Calculated properties

Li2CoGeS4 (Pc), (010) surface, ending in LiCoS2 over S, from the bulk band edges
functional: HSE
CBM depth below vacuum: 3.62 eV

copper indium telluride (CuInTe2) (No. 122), (110)-oriented surface, Te termination above CuIn, from the bulk band edges
functional: HSE
CBM depth below vacuum: 4.12 eV

RbTbSe2 (R-3m), (10-14) surface, ending in Se over RbTb, from the bulk band edges
functional: r2SCAN+rVV10
remark: 4f levels left out
CBM depth below vacuum: 2.60 eV

Cs2NaC6N9 (P63/m), (11-20) surface, ending in N over N, 4 C (out of C4N4), 4 N (out of C4N4) and N, from the bulk band edges
functional: r²SCAN
CBM depth below vacuum: 1.81 eV

zinc cyanamide (ZnCN2) (No. 122), (310)-oriented surface, Zn termination above N, from the bulk band edges
functional: r²SCAN
CBM depth below vacuum: 2.41 eV

chalcopyrite CdSnP2 (I-42d), (110) surface, ending in CdSnP2 over CdSnP2, from the bulk band edges
functional: HSE
CBM depth below vacuum: 4.34 eV
experimental value: CdSnP2 (chalcopyrite, I-42d): electron affinity = 4.41 eV

NaGe3P3(011) surface (No. 26), Ge termination above Na, from the bulk band edges
functional: HSE
CBM depth below vacuum: 3.01 eV

C12H24MgO2 (P-1), (111) surface, ending in H (out of H6C3) over H, H2C (out of H8C5), H6C4 (out of H8C5), H, H5C3 (out of H6C3) and HO, from the bulk band edges
functional: r2SCAN+rVV10
CBM depth below vacuum: 0.00 eV

AgSiF5(110) surface (No. 15), 2 F termination above Si, from the bulk band edges
functional: r²SCAN
CBM depth below vacuum: 4.02 eV

arsenopyrite-type RuSbTe(100) surface, Te termination above Ru, from the bulk band edges
functional: r²SCAN
CBM depth below vacuum: 4.75 eV

Cu3VTe3Se (R3m), (10-11) surface, ending in half a plane of Cu over Te, from the bulk band edges
functional: r²SCAN
CBM depth below vacuum: 3.69 eV

double perovskite strontium magnesium tungstate(101) surface (No. 87), half a layer of Mg termination above O, from the bulk band edges
functional: HSE
CBM depth below vacuum: 0.80 eV

BaAg2TiS4(010) surface (No. 23), 2 S termination above BaAg2Ti, from the bulk band edges
functional: HSE
CBM depth below vacuum: 4.22 eV

RbAuUSe3(011) surface (No. 63), Au termination above Se, from the bulk band edges
functional: r2SCAN+rVV10
CBM depth below vacuum: 4.35 eV

cubic hafnia(331) surface (No. 225), O termination above Hf, from the bulk band edges
functional: r²SCAN
CBM depth below vacuum: 1.82 eV
experimental value: HfO2 (phase not stated): electron affinity = 2.5 eV

Ba3Zn6Si4TeO20 (C2/m), (110) surface, ending in O over Zn (out of ZnO) and O, from the bulk band edges
functional: r²SCAN
CBM depth below vacuum: 3.14 eV

AgScSnS4(001) surface (No. 74), Sn2S4 termination above Ag, from the bulk band edges
functional: HSE
CBM depth below vacuum: 5.43 eV

SeO2 (P212121), (011) surface, ending in O over Se, O and O, from the bulk band edges
functional: HSE
CBM depth below vacuum: 3.30 eV

Cd2TeSe(100) surface (No. 115), CdTe termination above CdSe, from the bulk band edges
functional: HSE
CBM depth below vacuum: 4.58 eV

Ag2MgGeS4(120) surface (No. 31), AgS termination above Mg, S and S, from the bulk band edges
functional: r²SCAN
CBM depth below vacuum: 4.17 eV

ZWP (Zr2WO4(PO4)2) (No. 60), (010)-oriented surface, 2 O termination above 2 O (out of WO2), W (out of WO2) and 2 P, from the bulk band edges
functional: r²SCAN
CBM depth below vacuum: 6.07 eV

skutterudite iridium triarsenide(110) surface, 2 As termination above Ir2As2, from the bulk band edges
functional: HSE
CBM depth below vacuum: 3.95 eV

Sr2ZnO3(001) surface (No. 62), Zn termination above O, from the bulk band edges
functional: r²SCAN
CBM depth below vacuum: 1.84 eV

Cu2Al2Te3S (C2), (001) surface, ending in Te over Al, from the bulk band edges
functional: HSE
CBM depth below vacuum: 3.57 eV

CuSnIrS4(100) surface (No. 74), Sn termination above S, from the bulk band edges
functional: r²SCAN
CBM depth below vacuum: 3.77 eV

Li8Bi2PdO10(001) surface (No. 12), Li termination above O, from the bulk band edges
functional: r²SCAN
CBM depth below vacuum: 4.02 eV

Al2(B3O7)(OH) (No. 62), (001)-oriented surface, O termination above 2 Al, from the bulk band edges
functional: HSE
CBM depth below vacuum: 1.48 eV

Ga4SbAs3(210) surface (No. 215), half a layer of Ga termination above Ga and 2 As, from the bulk band edges
functional: HSE
CBM depth below vacuum: 4.19 eV

α-NiMoO4 (C2/m), (001) surface, ending in O (out of 3 O) over Mo, from the bulk band edges
functional: HSE
CBM depth below vacuum: 4.80 eV

Cu4TiTe4(001) surface (No. 121), Cu termination above 2 Te, from the bulk band edges
functional: HSE
CBM depth below vacuum: 3.02 eV

La7GdO12(111) surface (No. 24), O termination above 2 O, from the bulk band edges
functional: r²SCAN
CBM depth below vacuum: 1.38 eV

YBiO4(010) surface (No. 15), 2 O termination above Y, from the bulk band edges
functional: r²SCAN
CBM depth below vacuum: 6.62 eV